formula	system	theory	Wiberg index for the vanadium–chlorine bond	lowest V–oxo Wiberg bond index	highest V–oxo Wiberg bond order
[VO3Cl]²⁻(aq)	singlet tetrahedral complex	ωB97M-V/SMD//B3LYP-D4 with no outer waters	0.56	1.49	1.50